With r2SCAN and r2SCAN+rVV10, we obtain for MgAl2Se4 (I-42m) (remark: signs depend on the cell's orientation) a lattice-mediated part of the Pockels coefficient r63 of -0.11 pm/V and a lattice-mediated part of the Pockels coefficient r41 of -0.25 pm/V. With r2SCAN, we obtain for melilite-type Ho2Be2SiO7 (remark: signs depend on the cell's orientation) a lattice-mediated part of the Pockels coefficient r41 of -0.10 pm/V and a lattice-mediated part of the Pockels coefficient r63 of 0.01 pm/V. Calculations on MgAl10O16 (R3m) with r2SCAN (remark: signs depend on the cell's orientation) yield a lattice-mediated part of the Pockels coefficient r51 of 0.06 pm/V, a lattice-mediated part of the Pockels coefficient r33 of 0.06 pm/V, a lattice-mediated part of the Pockels coefficient r22 of 0.03 pm/V and a lattice-mediated part of the Pockels coefficient r13 of 0.03 pm/V. With r2SCAN, we obtain for CuAl3As2Se2 (P-4m2) (remark: signs depend on the cell's orientation) a lattice-mediated part of the Pockels coefficient r51 of 0.04 pm/V and a lattice-mediated part of the Pockels coefficient r13 of 0.33 pm/V.